Formula & Case & Functional & Remark & Quadrupole coupling C_Q of ⁶⁷Zn [MHz] \\
\hline
amorphous InGaZnO$_{4}$ & Zn atom (bonded to 5 O at 1.96 to 2.45 Å), sample 6, generated by quenching, no defect introduced & HSE06 on r2SCAN geometries & such values missed their lab check; a learned potential made the glass & 25.0 \\
amorphous In-Zn oxide (In:Zn = 1:3) & Zn atom (bonded to 4 O; 2.50 Å from the defect) at interstitial H (charge +1; as a hydroxyl; nearest metals Zn at 2.4 Å, Zn at 2.5 Å, Zn at 2.6 Å, In at 2.7 Å and Zn at 2.8 Å) & HSE06 on r2SCAN geometries & such values missed their lab check; a learned potential made the glass; includes a lasting rearrangement of the glass & 25.3 \\